DFT results

LaLuO3 (lanthanum lutetium oxide) (P3m1), uniaxial strain ε = +2% along [0001]
functional: DFT-r2SCAN
E_strained − E_unstrained: 1.786 meV per atom
uniaxial stress (+ tensile, − compressive): 2.284 GPa

ordered W0.5Mo0.5O3, two-dimensional structure, biaxially strained in plane by +0.75%
functional: RPBE
E_strained − E_unstrained: 1.475 meV per atom
average in-plane stress σ_2D (+ tensile, − compressive): 1.711 N/m

V2CN (P4/mmm), -2.4% equibiaxial strain in (110), other strain components zero
functional: GFN1-xTB (tight binding)
E_strained − E_unstrained: 13.99 meV per atom
mean in-plane stress (negative in compression): -12.99 GPa

Hf4PtSi3 (hafnium platinum silicide) (Pm), +1.5% biaxial strain parallel to (001)
functional: PET-OMat-S (machine-learned potential)
E_strained − E_unstrained: 6.030 meV per atom
mean in-plane stress (negative in compression): 3.496 GPa

ordered CsCl0.5Br0.5 (C2/m), +1.6% biaxial strain parallel to (001)
functional: PET-OMat-S (machine-learned potential)
E_strained − E_unstrained: 1.490 meV per atom
mean in-plane stress (negative in compression): 0.306 GPa

hexagonal diamond Si (P63/mmc), uniaxial strain ε = -1.2% along [1-100]
functional: CHGNet 0.3.0 (machine-learned potential)
E_strained − E_unstrained: 1.171 meV per atom
uniaxial stress (+ tensile, − compressive): -1.467 GPa

InAlAsSb (R3m), -3.6% biaxial strain in the (0001) plane
functional: PET-OMAD-S (machine-learned potential)
E_strained − E_unstrained: 27.11 meV per atom
mean in-plane stress (negative in compression): -4.415 GPa

In8TeSSe6 (Cm), +1.6% biaxial strain in the (100) plane
functional: PBE+D3(BJ)
E_strained − E_unstrained: 3.254 meV per atom
mean in-plane stress (negative in compression): 1.067 GPa

sellaite (MgF2), +3% equibiaxial strain in (001), other strain components zero
functional: DFT-PBE
E_strained − E_unstrained: 10.58 meV per atom
mean in-plane stress (negative in compression): 5.301 GPa

Ba2SnTiO6 (barium tin titanium oxide) (P4/mmm), uniaxial strain ε = +1% along [100]
functional: DFT-PBEsol
E_strained − E_unstrained: 0.908 meV per atom
uniaxial stress (+ tensile, − compressive): 2.334 GPa

ZrBr4 (zirconium bromide) (P2/c), -1.5% biaxial strain parallel to (001)
functional: r²SCAN+D3(BJ)
E_strained − E_unstrained: 1.322 meV per atom
mean in-plane stress (negative in compression): -0.395 GPa

Al2NP (P3m1), -1% biaxial strain parallel to (0001)
functional: DFT (LDA)
E_strained − E_unstrained: 2.074 meV per atom
mean in-plane stress (negative in compression): -2.288 GPa